DFT results

Formula, Case, Functional, Remark, Result
(0001) face of GaN with three quarters of its outermost gallium atoms bound to NH₂ and the remainder to NH₃, "O atom (in C2H3O2, which has no bond to the surface; bonded to C; accepting 2 H bonds from N; one of 2 alike) of reacted acetic acid (split into C2H3O2 (with no bond to the surface) and H (on N)), coverage 0.95 per nm²", r2SCAN ΔSCF on r2SCAN+rVV10 geometries, "its lab check passed, but had no case like this; the slab has an unscreened polarization field; the slab's own field lowers the top's lines by roughly 0.2 eV against the substrate's; other products may be lower", binding energy Eb of the oxygen 1s level with respect to the vacuum level of the surface without adsorbates (calibrated to one measured line) 534.74 eV
"bare Si(111), with adatoms and rest atoms (2×2)", "O atom (bonded to H and C) of intact adsorbed acetic acid, coverage 0.65 per nm²", r2SCAN ΔSCF on r2SCAN+rVV10 geometries, "the real surface's full reconstruction is left out; at best metastable, as a reacted form is lower; a bond of the surface opens", binding energy Eb of the oxygen 1s level with respect to the vacuum level of the surface without adsorbates (calibrated to one measured line) 537.69 eV
"amorphous Si₂N₂O (NH₂: 1.7 nm⁻², OH: 3.4 nm⁻², NH: 3.4 nm⁻²)", "surface O atom (bonded to H and Si, and to Hf of the adsorbate; donating an H bond to O; 1.3 Å below the adsorbate-free surface's top heavy atom) beside intact adsorbed Hf(OMe)4, coverage 0.85 per nm²", r2SCAN ΔSCF on r2SCAN+rVV10 geometries, "its lab check passed, but had no case like this; one small patch, and a learned potential made the glass; the surface is metastable, as it has a lower form", binding energy Eb of the oxygen 1s level with respect to the vacuum level of the surface without adsorbates (calibrated to one measured line) 537.31 eV; O 1s chemical shift referenced to the substrate's own O 1s line 0.96 eV; O 1s BE shift from the substrate line (initial-state part only) 0.71 eV; relaxation contribution to the O 1s chemical shift with respect to the substrate peak 0.25 eV
"hydroxylated α-cristobalite SiO₂(101) (single silanols, 4.9 OH/nm²)", "surface O atom (bonded to Si, and to Hf of the adsorbate; 0.3 Å below the adsorbate-free surface's top heavy atom) beside the adsorbed product of the step O-HfCl3* + AcOH → O-HfCl2(OAc)* + HCl (earlier: HfCl4 binds at O-H and loses Cl as HCl), coverage 0.61 per nm²", PBEsol ΔSCF on r2SCAN+rVV10 geometries, "its lab check passed, but had no case like this; the product may have lower forms", binding energy Eb of the oxygen 1s level with respect to the vacuum level of the surface without adsorbates (calibrated to one measured line) 537.12 eV; O 1s chemical shift referenced to the substrate's own O 1s line -0.82 eV